With rev-vdW-DF2//r2SCAN+rVV10, we obtain for the reaction MoO2Cl2 → MoO2Cl* + Cl* at a full inhibitor layer of bis(dimethylamino)dimethylsilane (bound by SiMe2(NMe2)2 + H* → SiC4H12N* + C2H7N; 1.7 per nm²), less one molecule per cell, on amorphous HfO2 film surface with an areal OH density of 6.7/nm² (1.19 nm² supercell) (remark: not checked against measurements; in the adsorbed product the ligand only bridges to the surface; one patch of a glass that a learned potential made) a reaction energy (from the separated reactants to the adsorbed products) of -1.21 eV.

With optB88-vdW//r2SCAN+rVV10, we obtain for the reaction MoCl5 → MoCl4* + Cl* at a full inhibitor layer of (3-aminopropyl)triethoxysilane (bound by APTES → SiC7H18NO2* + C2H5O*; 1.3 per nm²) on clean tungsten (110) surface (1.48 nm² supercell) (remark: not checked against measurements; from a constrained structure, not a true saddle; the reference layer relaxed to a lower form) a transition-state energy (relative to the separated reactants) of -4.12 eV and a shift of the transition-state energy by the inhibitor (inhibited less uninhibited surface, each at its best site) of 1.88 eV.

Calculations on the reaction TiI4 → TiI3* + I* on clean copper (111) surface (0.88 nm² supercell, gas pressure 10 Pa) with transition-state theory on r2SCAN+rVV10 (remark: this method missed its lab check on sticking probabilities) yield a Arrhenius activation energy of the reaction from the adsorbed state (250 °C) of 0.19 eV, a log10 of the prefactor of the reaction from the adsorbed state in s⁻¹ (250 °C) of 12.4, a log10 of the rate constant of the reaction from the adsorbed state in s⁻¹ (250 °C) of 10.6, a log10 of the reverse rate constant in s⁻¹ (250 °C) of 11.9 and a log10 of the forward rate per site in s⁻¹, ignoring the reverse reaction (250 °C) of 4.0.

Calculations on the reaction Hf(NMe2)4 → C8H23HfN4* + H* (by C-H scission, on the surface's metal atoms; Hf(NMe2)4 = tetrakis(dimethylamido)hafnium) at a full inhibitor layer of aniline (bound by aniline → C6H6N* + ½ H2; 4.0 per nm²), less one molecule per cell, on Ru(0001) surface covered by a quarter monolayer of oxygen on hcp sites in a (2×2) pattern (1.76 nm² supercell, gas pressure 10 Pa) with transition-state theory on rev-vdW-DF2//r2SCAN+rVV10 (remark: not checked against measurements; assumes that the H is carried off; with estimated vibrations) yield a log10 of the net rate per site in s⁻¹, ignoring competing reactions (150 °C) of -6.1, a log10 of the net rate per site in s⁻¹, ignoring competing reactions (250 °C) of -6.0 and a log10 of the net rate per site in s⁻¹, ignoring competing reactions (350 °C) of -6.0.

Calculations on bis(acetylacetonato)dicarbonylruthenium adsorbed on amorphous TiO2 film surface with an areal OH density of 4.1/nm² (1.46 nm² supercell) with transition-state theory on rev-vdW-DF2//r2SCAN+rVV10 (remark: not checked against measurements; a lower, reacted state exists; one patch of a glass that a learned potential made) yield a Arrhenius activation energy of molecular desorption (250 °C) of 0.94 eV, a log10 of the rate constant of molecular desorption in s⁻¹ (150 °C) of 9.1, a log10 of the rate constant of molecular desorption in s⁻¹ (250 °C) of 11.3 and a log10 of the rate constant of molecular desorption in s⁻¹ (350 °C) of 12.7.

With transition-state theory on rev-vdW-DF2//r2SCAN+rVV10, we obtain for the reaction Mo(CO)6 → Mo(CO)5* + CO on Si(100)-2×1 fully covered by H–Si–Si–NH2 dimers with the same orientation along the row (1.18 nm² supercell, gas pressure 10 Pa) (remark: this method missed its lab check on sticking probabilities) a Arrhenius activation energy of the reaction from the adsorbed state (250 °C) of 1.29 eV, a log10 of the rate constant of the reaction from the adsorbed state in s⁻¹ (250 °C) of 0.5, a log10 of the reverse rate constant in s⁻¹ (250 °C) of 5.6 and a log10 of the reaction probability per collision (250 °C) of -13.6.

With optB88-vdW//r2SCAN+rVV10, we obtain for the reaction O-H* + HfCl4 → O-HfCl3* + HCl at a full inhibitor layer of (dimethylamino)trimethylsilane (bound by SiMe3(NMe2) + H* → SiC3H9* + C2H7N; 2.8 per nm²) on ZnO(0001) (wurtzite, hydroxylated, bridging OH 5.6/nm²) (1.44 nm² supercell) (remark: not checked against measurements; a surface atom is drawn up, over an unknown barrier; from a constrained structure, not a true saddle; other bonds change too; the polar slab has an unscreened field; the top may be a constrained point on the way into the layer) a transition-state energy (relative to the separated reactants) of 0.25 eV and a shift of the transition-state energy by the inhibitor (inhibited less uninhibited surface, each at its best site) of 2.85 eV.

With transition-state theory on optB88-vdW//r2SCAN+rVV10, we obtain for MoOCl4 adsorbed on a full inhibitor layer of 3-hexyne (bound by hexyne → C6H9* + ½ H2; 2.8 per nm²) on TiN(100) (clean surface) (1.78 nm² supercell, gas pressure 10 Pa) (remark: not checked against measurements; the adsorbed precursor has a lower state, perhaps behind a barrier; the adsorbed precursor is ionized, so this holds only at about one per cell; with estimated vibrations) a log10 of the equilibrium fractional coverage by the intact molecule, ignoring reactions (400 °C) of 0.0.

Calculations on the reaction Mo(CO)6 → Mo(CO)5* + CO on α-cristobalite SiO2(101) with 4.9 Si-H per nm² (1.63 nm² cell) with r2SCAN+rVV10 (remark: not checked against measurements) yield a reaction energy (from the separated reactants to the adsorbed products) of 0.84 eV, a reaction energy (from the separated reactants to the separated products) of 0.97 eV and a desorption energy of the gaseous product of 0.12 eV.

With optB88-vdW//r2SCAN+rVV10, we obtain for the reaction [C5H7O2]* + MoO2Br2 → Br* + [C5H7O2]MoO2Br* at a full inhibitor layer of acetylacetone (enol) (bound by Hacac → C5H7O2* + ½ H2; 3.3 per nm²) on clean molybdenum (110) surface (1.54 nm² supercell) (remark: not checked against measurements; from a constrained structure, not a true saddle; the true top may be higher) a transition-state energy (relative to the separated reactants) of 0.41 eV.

With optB88-vdW//r2SCAN+rVV10, we obtain for the reaction O-H* + SiCl4 → O-SiCl3* + HCl on amorphous Al2O3 with 7.2 OH per nm² (1.11 nm² cell) (remark: r2SCAN+rVV10 missed its lab check on barriers; a lower path may exist; an adduct forms first, over the path's highest saddle; one patch of a glass that a learned potential made; the slab has a lower form) a transition-state energy of an earlier step on adsorption (relative to the separated reactants) of -0.55 eV.